Computed values

We ran DFT (LDA) on a 2D sheet of Sn₂SiGeSe₂S₆ (remark: doubtful: it includes the strain energy of another functional's geometry) and found that its energy of mixing from Sn2SiGeSe8 and Sn2SiGeS8 as such sheets is 0.390 meV/atom.
We ran DFT (PBE) on a 2D sheet of Sn₂SiGeSe₆S₂ and found that its energy of mixing from Sn2SiGeSe8 and Sn2SiGeS8 as such sheets is 3.648 meV/atom.